First-principles data

| formula | space group | system | lab value | method | remark | conduction band minimum below the vacuum level [eV] |
|---|---|---|---|---|---|---|
| zinc-blende BP | F-43m | (110) surface, 16.1 Å film | - | PBEsol | - | 5.2 |
| cubic SbNa3 | #225 | (110) surface plane, film thickness 5.3 Å | SbNa3 (hexagonal, P63/mmc): electron affinity = 2.5 eV (n-type photocathode) | PBE | - | 2.7 |
| InGaAsSb | P3m1 | (11-20) surface, 4.3 Å film | - | PBEsol | - | 3.7 |
| MgZn3O4 | #160 | (11-20) surface plane, film thickness 4.8 Å | - | PBEsol | - | 3.9 |
| zinc-blende SnC | - | (110) surface plane, 3.6 Å film with H-terminated surfaces | - | PBEsol | - | 2.1 |
| GaAl3As3Bi | #160 | (11-20) surface plane, film thickness 4.1 Å | - | HSE06 | - | 3.4 |
| SnGeSe4 | C2/m | sheet, 2 layers | - | r2SCAN+rVV10 | - | 5.7 |
| YSc2InN4 | I-4m2 | (100) surface, 4.6 Å film | - | PBE | - | 2.2 |
| Al2SeS | P-3m1 | sheet, 1 layer | - | r2SCAN | - | 3.9 |
| FeAlF5 | #71 | (100) surface plane, film thickness 3.6 Å | - | PBE | - | 4.8 |
| thortveitite-type In2Si2O7 | - | (110) surface plane, film thickness 15.6 Å | - | PBE | - | 4.9 |
| SnGeO4 | I41/a | (001) surface, 5.5 Å film | - | PBE | - | 6.5 |
| GeSb2Te4 | - | two-dimensional crystal | - | PBEsol | doubtful | 4.2 |
| zinc-blende GaP | #216 | (110) surface plane, film thickness 7.7 Å | electron affinity = 3.45 eV (single crystal, (110) face, cleaved surface, approximate preliminary value, photoemission) | PBE0@PBE | - | 3.6 |
| alpha-Li3N | - | (10-10) surface plane, film thickness 15.6 Å | - | PBEsol | - | 1.9 |
| c-BN | - | (110) surface plane, film thickness 5.1 Å | BN (cubic, F-43m): electron affinity = -0.3 eV | HSE06@PBE | - | 3.3 |
| SrCaSi | Pnma | (010) surface, 9.8 Å film | - | PBE | - | 1.4 |
| AlN | #225 | (001) surface plane, film thickness 14.2 Å | AlN (P63mc): electron affinity = 1.9 eV | PBEsol | - | 1.4 |
| InAl2As2Sb | #44 | (010) surface plane, film thickness 4.2 Å | - | r2SCAN+D3(BJ) | - | 3.7 |
| Sb2S3 | #166 | two-dimensional crystal, 1-layer | - | HSEsol | - | 5.1 |
| Na2Be2O3 | #14 | (001) surface plane, film thickness 7.4 Å | - | r2SCAN+D3(BJ) | - | 1.2 |
| Al3PAs2 | #44 | (010) surface plane, film thickness 6.0 Å | - | PW91 | - | 5.1 |
| K3BrI2 | P-3m1 | (10-10) surface, 12.9 Å film | - | PBE | - | 2.1 |
| Ga2AlBAs4 | #156 | (11-20) surface plane, film thickness 7.7 Å | - | PBEsol | - | 4.1 |
| In3AlAs4 | #8 | (010) surface plane, film thickness 10.5 Å | - | LDA | - | 4.4 |
| CdTe | - | slab cut parallel to the (110) plane, approximately 9 Å thick, with Se on the outermost Te sites | - | PBE | - | 4.3 |
| In4TeSe2S | #6 | two-dimensional crystal, 2-layer slab | - | PBE0@PBE | doubtful | 4.1 |
| InSb3Se3Te3 | - | neutral tellurium on the selenium site (site 1 of 3) in a sheet, 20-atom simulation cell | - | optB88-vdW | doubtful | 5.0 |
| ZrSnS4 | Imma | (110) surface, 5.1 Å film | - | HSE06@PBE | - | 4.7 |
| ZB GaAs | - | (110) surface plane, film thickness 22.0 Å | electron affinity = 4.07 eV (single crystal, (110) face, photoelectric threshold minus gap) | HSE06@PBE | - | 3.8 |
| cubic BaF2 | #225 | (111) surface plane, film thickness 10.9 Å | - | PBE | - | 1.2 |
| Ta2O5 | #65 | (010) surface plane, film thickness 19.7 Å | Ta2O5 (phase not stated): electron affinity = 3.3 eV | PBE | - | 4.7 |